slab model of the monoclinic Hf<sub>0.5</sub>Zr<sub>0.5</sub>O<sub>2</sub> (001) surface (P21/c, free-standing, 6 cation layers), Hf and Zr in alternate planes, 2×1 cell, bare, doped with 2 Sm for Hf and 1 O vacancy per 53 Å² cell, dopants in the middle layers
functional: LDA on r2SCAN+rVV10 geometries
remark: not checked against measurements; includes a rearrangement of a face
solution energy (taking up bixbyite Sm2O3 and giving off monoclinic HfO2): 0.391 eV per Sm